1. AgAlSe2 in R-3m, (11-20) surface, 5.6 Å film: DFT-PBEsol EA 4.46 eV
2. tetragonal NaLiSeO4 in I-4, (100) facet, 5.3 Å film: DFT-r2SCAN EA 1.88 eV
3. tetragonal In2GeS in I-42d, (110) facet, 8.5 Å film: WC EA 3.86 eV
4. tetragonal HfS in I4_1md, (100) facet, 11.8 Å film: HSEsol EA 4.03 eV
5. monoclinic CaV2O6 in C2/c, (001) facet, 11.1 Å film: DFT-PBEsol EA 4.26 eV
6. rhombohedral InAl4N2P3 in R3m, (11-20) facet, 3.6 Å film: DFT (LDA) EA 3.88 eV
7. orthorhombic LiLa2O3H in Immm, (010) facet, 9.3 Å film: N12-SX EA 1.20 eV
8. ZrSn2Se6, sheet: DFT (LDA) EA 6.05 eV
9. rhombohedral ZnAl4As4Se in R3m, (11-20) facet, 6.0 Å film: sX-LDA EA 5.00 eV
10. In2GaAs2Sb in I-4m2, (100) surface, 4.3 Å film: DFT-r2SCAN EA 4.05 eV
11. monoclinic YBiO4 in C2/c, (010) facet, 11.0 Å film: vdW-DF-C09 EA 5.81 eV
12. trigonal ZnBi2O6 in P-31m, (11-20) facet, 10.9 Å film: DFT-r2SCAN EA 7.12 eV
13. tetragonal Zn2PAt in I-42d, (110) facet, 8.5 Å film: mBEEF EA 3.64 eV
14. monoclinic MgCd3HgTe5 in Cm, (010) facet, 4.6 Å film: DFT-HSE06 EA 3.20 eV
15. orthorhombic Sc4GaN5 in Immm, (010) facet, 4.5 Å film: DFT-r2SCAN EA 2.47 eV
16. BeZnSe2 in Pmn21, (010) surface, 7.6 Å film: DFT (LDA) EA 3.45 eV
17. trigonal BaCa2Br6 in P-31m, (11-20) facet, 3.7 Å film: r2SCAN+D3(BJ)+SOC EA 2.15 eV
18. orthorhombic MgNiO3 in Pnma, (001) facet, 4.9 Å film: DFT-r2SCAN EA 5.73 eV
19. Mg2Al2S2Se3, neutral V_Se (3-fold site) in a sheet, 36-atom cell: GAM EA 4.22 eV
20. CaY2Se4 in Imma, (110) surface, 5.8 Å film: DFT-r2SCAN EA 3.09 eV
21. orthorhombic In3Al2P3As2 in Imm2, (100) facet, 6.1 Å film: DFT-PBEsol EA 4.89 eV
22. orthorhombic CaAg2SiSe4 in I222, (100) facet, 3.5 Å film: DFT-PBEsol EA 3.69 eV
23. hexagonal Sr2CoCuP2 in P-6m2, (11-20) facet, 7.8 Å film: DFT-r2SCAN EA 2.77 eV
24. orthorhombic Hg4ZnSe2Te3 in Imm2, (100) facet, 4.4 Å film: DFT-HSE06 EA 3.76 eV
25. monoclinic Cs2BaSn2S4 in C2/m, (010) facet, 6.2 Å film: DFT-HSE06 EA 2.19 eV
26. orthorhombic CaPb4S5 in Immm, (100) facet, 8.3 Å film: SG4 EA 2.78 eV
27. GaAl3As2Sb2 in P3m1, (11-20) surface, 6.3 Å film: DFT-r2SCAN EA 4.46 eV
28. monoclinic SrInClBr2 in P2_1/m, (010) facet, 7.1 Å film: TASK EA 0.98 eV
29. FrCdI3 in C2/m, (001) surface, 12.2 Å film: DFT-HSE06 EA 2.52 eV
30. HfZr2S3Se3 in R3, sheet, 1 layer: HISS+SOC (remark: doubtful) EA 4.98 eV
31. tetragonal Li3NbO4 in I4/mmm, (100) facet, 8.2 Å film: DFT-HSE06 EA 2.71 eV
32. rhombohedral Na2HfI6 in R-3, two-dimensional crystal, 1 layer: HSE06+D3 EA 3.76 eV